DFT results

rhombohedral Mg₂Hg₅S₇ (space group #160), +3% shear strain between [0001] and [1-100] | PET-OMAD-S (machine-learned potential) (remark: without LO-TO splitting) | highest phonon wavenumber at q = 0 (without LO–TO splitting): 356 cm⁻¹